compound	space group	case	theory	remark	result
orthorhombic ZrTi$_{3}$Si$_{4}$	Pmmm	-1% uniaxial deformation along [100]	SevenNet-l3i5 (machine-learned potential)	-	strain-induced change in total energy 0.134 meV/atom; uniaxial normal stress (compression negative) -0.283 GPa
2H-MoTe2	P63/mmc	+1% uniaxial strain along [11-20]	LDA	-	strain-induced change in total energy 0.926 meV/atom; uniaxial normal stress (compression negative) 1.205 GPa
monoclinic Bi$_{2}$Sb$_{2}$Se$_{3}$Te$_{3}$	Cm	(001) biaxial strain, ε$_{∥}$ = +3%, ε$_{⊥}$ = 0	PBE+D3(BJ)	-	strain-induced change in total energy 12.71 meV/atom; average in-plane stress (tensile positive) 2.049 GPa
cubic BaSnO3	Pm-3m	-1% uniaxial strain along [001]	revPBE	doubtful: it includes the strain energy of another functional's geometry	strain-induced change in total energy 1.775 meV/atom
Al3In	I4/mmm	+2% biaxial strain in the (001) plane	PET-OMat-S (machine-learned potential)	-	strain-induced change in total energy 2.711 meV/atom; average in-plane stress (tensile positive) 1.164 GPa
monoclinic LaYNb$_{2}$O$_{8}$	C2	+2.25% shear, axes [001] and [010]	GGA-PBE	-	strain-induced change in total energy 0.631 meV/atom; shear component of the stress tensor 0.668 GPa
tetragonal ZnSe (zinc selenide)	P4/nmm	biaxially strained by -3% in the (001) plane	revPBE+D3(BJ)	-	strain-induced change in total energy 8.190 meV/atom; average in-plane stress (tensile positive) -2.284 GPa
Co3O4	Fd-3m	+1.5% biaxial strain in the (001) plane	CHGNet 0.3.0 (machine-learned potential)	-	strain-induced change in total energy 1.387 meV/atom; average in-plane stress (tensile positive) 1.642 GPa
orthorhombic HfTi$_{3}$N$_{4}$	Cmmm	+2.25% shear, axes [100] and [010]	PET-OMat-S (machine-learned potential)	-	strain-induced change in total energy 1.957 meV/atom; shear component of the stress tensor 2.794 GPa
HfZrO4	P21	+1.2% biaxial strain in the (001) plane	PET-OMAD-S (machine-learned potential)	-	strain-induced change in total energy 4.143 meV/atom; average in-plane stress (tensile positive) 5.081 GPa
orthorhombic AlNbO$_{4}$ (aluminum niobate)	Cmmm	biaxially strained by +0.8% in the (010) plane	GGA-PBE	-	strain-induced change in total energy 2.073 meV/atom; average in-plane stress (tensile positive) 4.210 GPa
tetragonal TlSbO$_{2}$	P4mm	biaxially strained by -0.75% in the (001) plane	PBEsol+D3(BJ)	-	strain-induced change in total energy 1.147 meV/atom; average in-plane stress (tensile positive) -1.414 GPa